Calculated properties

1. α-cristobalite SiO2(101) surface with 4.9 single silanol groups per nm², Si atom (in C6H16NSi; bonded to N and 2 C, and to O of the surface) of the adsorbed product of the step O-H* + SiMe3(NEt2) → O-SiMe2(NEt2)* + CH4, adsorbed at an areal density of 0.61/nm²: PBEsol ΔSCF on r2SCAN+rVV10 geometries (remark: not checked against measurements; the product may have lower forms) core-level Si 2p3/2 binding-energy shift (relative to Si bonded to N and 3 C in gaseous SiMe3(NEt2)) 1.08 eV